First-principles data

compound, space group, system, functional, result
Fe₄CoPt₂Ni (110) surface, P4mm, 9.4 Å slab, DFT-r2SCAN, specific surface energy 2.29 J m⁻²
LaY₃O₆, R3, "neutral lanthanum vacancy, 70-atom cell, chemical potentials of the pure elements", SevenNet-0 (machine-learned potential), formation energy 10.35 eV